First-principles data

r2SCANh gives Er3Al5O12 [Ia-3d] (remark: 4f levels left out) a calculated VBM–CBM gap of 6.22 eV.
PBE+U gives zircon-type CeVO₄ a net magnetization of 0.17 μ_B/atom.